{"compound": "film of olivine-type BeAl₂O₄(010) on orthorhombic SrCaSi(100)", "method": "r2SCAN+rVV10", "separation work [J/m²]": 1.34, "closest atomic contact across the interface [Å]": 2.19, "interfacial dipole shift [eV]": 1.09}
{"compound": "Ru(0001)/diamond-type C(110)", "method": "r2SCAN+rVV10", "remark": "this method failed its lab check", "ideal work of separation (W_sep) [J/m²]": 5.15, "work of adhesion (limited to the metal's work of cohesion) [J/m²]": 5.15, "equilibrium wetting angle θ_eq [degrees]": 54}
{"compound": "tetragonal AlInAs₂(100) [zincblende (110)] covered by tetragonal AgInSe₂(110)", "method": "r2SCAN+rVV10 with HSE06 band edges", "remark": "not checked against measurements", "hole barrier from AgInSe₂ into AlInAs₂ [eV]": -0.51, "electron barrier from AlInAs₂ into AgInSe₂ [eV]": -1.02}
{"compound": "film of trigonal BaMg₂Sb₂(0001) on rhombohedral Ba₂BiSbO₆(0001)", "method": "r2SCAN+rVV10", "separation work [J/m²]": 1.70, "closest atomic contact across the interface [Å]": 1.95, "interfacial dipole shift [eV]": 1.28}
{"compound": "crystalline MoZrN₂/amorphous HfSiO₄, with 2 O/nm² at the interface", "method": "r2SCAN with HSE06 band edges", "remark": "a learned potential made the glass; doubtful", "hole injection barrier [eV]": 4.099}
{"compound": "film of B2 PrMg(110) on rhombohedral BaTiO₃(112̄0)", "method": "r2SCAN+rVV10", "closest atomic contact across the interface [Å]": 2.08, "interfacial dipole shift [eV]": -0.14}
{"compound": "amorphous Ga₂Si₂O₇ deposited on monolayer WSe₂", "method": "dielectric-dependent PBE0", "remark": "a learned potential made the glass; this method failed its lab check", "theoretical dielectric film band gap (E_g) [eV]": 6.837}
{"compound": "Hg₀.₂₅Cd₀.₅Mg₀.₂₅S₀.₅Se₀.₃₇₅Te₀.₁₂₅–Hg₀.₆₈₇₅Zn₀.₂₅Cd₀.₀₆₂₅Se heterointerface, (001) orientation, at the in-plane lattice constant of ZnTe", "method": "HSE06 with spin–orbit coupling", "electron barrier from Hg₀.₂₅Cd₀.₅Mg₀.₂₅S₀.₅Se₀.₃₇₅Te₀.₁₂₅ into Hg₀.₆₈₇₅Zn₀.₂₅Cd₀.₀₆₂₅Se [eV]": -0.726, "hole barrier from Hg₀.₂₅Cd₀.₅Mg₀.₂₅S₀.₅Se₀.₃₇₅Te₀.₁₂₅ into Hg₀.₆₈₇₅Zn₀.₂₅Cd₀.₀₆₂₅Se [eV]": -0.313, "theoretical energy gap of Hg₀.₂₅Cd₀.₅Mg₀.₂₅S₀.₅Se₀.₃₇₅Te₀.₁₂₅ [eV]": 1.359, "theoretical energy gap of Hg₀.₆₈₇₅Zn₀.₂₅Cd₀.₀₆₂₅Se [eV]": 0.320}
{"compound": "cubic ZrC(100) deposited on chalcopyrite MgGeP₂(110)", "method": "r2SCAN+rVV10 with HSE06 band edges", "remark": "this method failed a lab check: a barrier's change between two metals on one substrate", "electron injection barrier [eV]": 0.50, "hole injection barrier [eV]": 1.59}
{"compound": "Pt(001)/BeAl₂O₄(101)", "method": "r2SCAN+rVV10 with HSE06 band edges", "electron injection barrier [eV]": 5.25}
{"compound": "CdPt on amorphous Al2O3", "method": "r²SCAN", "remark": "a learned potential made the glass", "Φ_m,vac (separated metal slab) [eV]": 4.039, "work of separation W_sep without relaxation [J/m²]": 1.105}
{"compound": "substitutional Ge impurity (Ga or In site) at the In₀.₅Ga₀.₅As/InP(001) interface", "system": "1.43×10¹⁴ cm⁻²", "method": "HSE06", "energy change on moving the impurity from the main interface site to the In site in the bulk of InP [eV]": 0.19, "E_rel (In site, In₀.₅Ga₀.₅As atomic layer 2, main interface site = 0) [eV]": 0.00, "E_rel (Ga site, In₀.₅Ga₀.₅As atomic layer 2, main interface site = 0) [eV]": 0.04, "energy change on moving the impurity from the main interface site to the In site in the bulk of In₀.₅Ga₀.₅As [eV]": -0.02}
{"compound": "Cu(111)/SrF₂(111)", "method": "r2SCAN+rVV10", "remark": "this method failed a lab check: a work of adhesion's change between two substrates", "ideal work of separation (W_sep) [J/m²]": 0.46, "work of adhesion (limited to the metal's work of cohesion) [J/m²]": 0.46, "equilibrium wetting angle θ_eq [degrees]": 139}
{"compound": "β-Ga₂O₃(001) with a TiB overlayer", "method": "r²SCAN", "interfacial energy γ [J/m²]": -1.72}
{"compound": "I4/mmm TiH2(101) on P4/nmm TmOI(001)", "method": "r2SCAN+rVV10", "closest atomic contact across the interface [Å]": 3.03, "interfacial dipole shift [eV]": 0.58}
{"compound": "film of rock-salt HoAs(100) on cubic CdSe(100)", "method": "r2SCAN+rVV10", "closest atomic contact across the interface [Å]": 2.65, "interfacial dipole shift [eV]": -0.44}
{"compound": "c-BN(110) with a MoSi₂ overlayer", "method": "r²SCAN", "interfacial energy γ [J/m²]": 4.57}
{"compound": "tetragonal WB(001) deposited on rhombohedral Ba₃Nb₂O₈(0001)", "method": "r2SCAN+rVV10 with HSE06 band edges", "remark": "this method failed a lab check: a barrier's change between two metals on one substrate", "electron injection barrier [eV]": 4.31, "hole injection barrier [eV]": 1.88}
{"compound": "palmierite-type Ba₃P₂O₈(0001) covered by InSe(0001) (P6₃/mmc)", "method": "r2SCAN+rVV10 with HSE06 band edges", "hole barrier from InSe into Ba₃P₂O₈ [eV]": -0.02, "electron barrier from Ba₃P₂O₈ into InSe [eV]": -5.96}
{"compound": "rhombohedral MoS₂(0001) covered by rhombohedral GeSb₂Te₄(0001)", "method": "r2SCAN+rVV10 with HSE06 band edges", "hole barrier from GeSb₂Te₄ into MoS₂ [eV]": 0.97}
{"compound": "GaN–Al₀.₂₅Ga₀.₇₅N heterointerface, (101̄0) orientation, at the in-plane lattice constant of In₀.₁₂₅Al₀.₈₇₅N", "method": "HSE06 with spin–orbit coupling", "remark": "this method failed a lab check: barrier for holes", "hole barrier from GaN into Al₀.₂₅Ga₀.₇₅N [eV]": 0.220}
{"compound": "film of hexagonal MoC(101̄0) on cubic Li₂S(111)", "method": "r2SCAN+rVV10", "remark": "this method failed a lab check: work of separation", "separation work [J/m²]": 0.49}
{"compound": "Al₀.₅₆₂₅Ga₀.₄₃₇₅N–In₀.₁₈₇₅Al₀.₈₁₂₅N heterointerface, (101̄0) orientation, at the in-plane lattice constant of In₀.₁₂₅Al₀.₈₇₅N", "method": "HSE06 with spin–orbit coupling", "electron barrier from Al₀.₅₆₂₅Ga₀.₄₃₇₅N into In₀.₁₈₇₅Al₀.₈₁₂₅N [eV]": -0.428, "theoretical energy gap of Al₀.₅₆₂₅Ga₀.₄₃₇₅N [eV]": 4.440, "theoretical energy gap of In₀.₁₈₇₅Al₀.₈₁₂₅N [eV]": 3.739}
{"compound": "film of fcc Pd(100) on monoclinic Lu₂SiO₅(111̄)", "method": "r2SCAN+rVV10", "remark": "this method failed a lab check: work of separation", "separation work [J/m²]": 1.29}
{"compound": "film of monoclinic BiO₂(100) on orthorhombic AlGaN₂(100) [wurtzite (11-20)]", "method": "r2SCAN+rVV10", "separation work [J/m²]": 1.34, "closest atomic contact across the interface [Å]": 1.88, "interfacial dipole shift [eV]": -1.67}
{"compound": "R-3 Zn2SiO4(21-31) on I-42d SiO2(101)", "method": "r2SCAN+rVV10 with HSE06 band edges", "hole barrier from Zn₂SiO₄ into SiO₂ [eV]": 1.30, "electron barrier from SiO₂ into Zn₂SiO₄ [eV]": -1.67}
{"compound": "InAlP₂(001) with a NbRh₃ overlayer", "method": "r²SCAN", "interfacial energy γ [J/m²]": -0.32}
{"compound": "R-3m PtCoO2(01-12) on P21/c ZrO2(11-1)", "method": "r2SCAN+rVV10 with HSE06 band edges", "remark": "this method failed a lab check: a barrier's change between two metals on one substrate", "electron injection barrier [eV]": 2.12, "hole injection barrier [eV]": 3.09}
{"compound": "hexagonal AgCoO₂(101̄0) covered by half-Heusler NbFeSb(110)", "method": "r2SCAN+rVV10 with HSE06 band edges", "hole barrier from NbFeSb into AgCoO₂ [eV]": 1.04, "electron barrier from AgCoO₂ into NbFeSb [eV]": -0.50}
{"compound": "6H-SiC(0001̄) with a Rh₂Sn overlayer", "method": "r2SCAN with HSE06 band edges", "remark": "this method failed its lab check", "electron injection barrier [eV]": 0.77, "hole injection barrier [eV]": 2.14}
{"compound": "cubic TiCoSb(110) covered by cubic InSb(110)", "method": "r2SCAN+rVV10 with HSE06 band edges", "hole barrier from InSb into TiCoSb [eV]": 0.18, "electron barrier from TiCoSb into InSb [eV]": -1.13}
{"compound": "film of cubic PbTiO₃(110) on orthorhombic Ca₃SiO(100)", "method": "r2SCAN+rVV10", "separation work [J/m²]": 1.82, "closest atomic contact across the interface [Å]": 2.28, "interfacial dipole shift [eV]": 1.12}